First-principles data

Crystal; Symmetry; System; Method; Remark; Result
TiN (titanium nitride); Fm-3m, cubic; B randomly substituted for N, defect-to-lattice-site ratio 12.0:100, corresponding to 24% of the nitrogen positions; PBEsol; -; density of states at the Fermi level 0.35 states/(eV atom)
TaC (tantalum carbide); Fm-3m, cubic; freestanding [110]-oriented nanowire, 0.6 nm in diameter,, modeled as a periodic Ta4C4 cell of 8 atoms; PBEsol on rescaled r²SCAN geometries; -; density of states at the Fermi level (broadened, with the Fermi level inside its gap) 0.168 states/(eV atom)
W (tungsten); Im-3m, cubic; S randomly substituted for W, 3.0 for every 100 atomic sites of the perfect crystal; LDA on PBEsol geometries; -; density of states at the Fermi level 0.47 states/(eV atom)
CuAl2 (copper dialuminide); I4/mcm, tetragonal; Mo randomly substituted for Al, defect-to-lattice-site ratio 11.9:100, corresponding to 18% of the aluminum positions; LDA on PBEsol geometries; a cell changed shape, which a film might not allow; density of states at the Fermi level 0.42 states/(eV atom)